Calculated properties

YAgSe2 (space group P212121) | r²SCAN with HSE06 band edges | n-type pinning energy below the conduction band minimum: 1.14 eV
Zr3TiO8 (space group I-42m) | r²SCAN with HSE06 band edges (remark: only lower bounds) | n-type pinning energy below the conduction band minimum: 0.64 eV
BaGe4O9 (barium tetragermanate) (space group P321) | r²SCAN with HSE06 band edges (remark: The perfect crystal gains by a distortion that a defect or a carrier set off in another calculation, so it is probably unstable at 0 K, and these numbers are for the undistorted form) | n-type pinning energy below the conduction band minimum: 0.30 eV
TiSiO4 (space group F-43m) | r²SCAN with HSE06 band edges (remark: only lower bounds) | n-type pinning energy below the conduction band minimum: -0.55 eV
melilite-type Ba2ZnGe2O7 | r²SCAN with HSE06 band edges (remark: only lower bounds) | n-type pinning energy below the conduction band minimum: 0.22 eV
HfTiO4 (hafnium titanate) (space group I41/a) | r²SCAN with HSE06 band edges (remark: only lower bounds) | n-type pinning energy below the conduction band minimum: 0.44 eV
K3(CO3)F (space group R-3c) | r²SCAN with HSE06 band edges (remark: only lower bounds) | n-type pinning energy below the conduction band minimum: 0.87 eV
BiAl2S4 (space group P4/nnc) | r²SCAN with HSE06 band edges (remark: only lower bounds) | n-type pinning energy below the conduction band minimum: 0.72 eV
Pd3P2S8 (space group P-3m1) | r²SCAN+rVV10 with HSE06 band edges | n-type pinning energy below the conduction band minimum: 0.22 eV
C14H8Cu2N6O (space group C2/c) | r²SCAN+rVV10 with HSE06 band edges (remark: only lower bounds) | n-type pinning energy below the conduction band minimum: 1.46 eV
RbH2PO3 (rubidium dihydrogen phosphite) (space group P21/c) | r²SCAN with HSE06 band edges (remark: only lower bounds) | n-type pinning energy below the conduction band minimum: 3.27 eV
AuCl (gold(I) chloride) (space group I41/amd) | r²SCAN+rVV10 with HSE06 band edges | n-type pinning energy below the conduction band minimum: 1.27 eV